First-principles data

Calculations on orthorhombic BaCaZnP₂ (space group Cmc2₁) with r2SCAN and r2SCAN+rVV10 (remark: signs depend on the cell's orientation) yield an electrons' part of the Pockels coefficient (r33) of 1.43 pm/V, an electrons' part of the Pockels coefficient (r13) of -0.04 pm/V, an electrons' part of the Pockels coefficient (r51) of -0.04 pm/V, an electrons' part of the Pockels coefficient (r42) of 0.30 pm/V and an electrons' part of the Pockels coefficient (r23) of 0.29 pm/V.